We ran r2SCAN on r2SCAN+rVV10 geometries on a surface Al atom (bonded to 3 O, and to Cl of the adsorbate; 0.2 Å above the adsorbate-free surface's top heavy atom; one of 2 alike) beside intact adsorbed Si2Cl6 on Al2O3(0001) (α phase, clean surface) (coverage = 0.73/nm2) (remark: at best metastable, as a reacted form is lower) and found that its Al Bader charge (ground state) is 2.45 e and its Bader charge on Al in the core-hole state, including the charge of the hole is 2.88 e.